Calculated properties

monoclinic La3In4Ge2 [No. 12] by MACE-MPA-0 (machine-learned potential) -> bulk modulus B 54 GPa
tetragonal Cs2RuCl5Br [No. 107] by PET-OMat-S (machine-learned potential) -> bulk modulus B 9 GPa
infinite-layer YNiO2 [P4/mmm] by GGA-PBEsol -> bulk modulus B 183 GPa
tetragonal TaS [No. 109] by MACE-MPA-0 (machine-learned potential) -> bulk modulus B 264 GPa
tetragonal MnFePd2 [No. 139], on the lattice of TiFePd2 by SevenNet-l3i5 (machine-learned potential) -> bulk modulus B 117 GPa
BeHg4Se3S2 [Imm2] by PET-OMat-S (machine-learned potential) -> bulk modulus B 51 GPa
In2Ga2Al2AsN5 [C2] by PET-MAD-S 1.6 (machine-learned potential) -> bulk modulus B 147 GPa
tetragonal ZrTiMoN3 [No. 107] by MACE-MPA-0 (machine-learned potential) -> bulk modulus B 250 GPa